DFT results

Task: estimate the LDA result for HfScB4 (Pmmm) (remark: doubtful: it includes the strain energy of another functional's geometry).
Answer: excess enthalpy over a mechanical mixture of P6/mmm HfB2 and P6/mmm ScB2 -19.17 meV atom⁻¹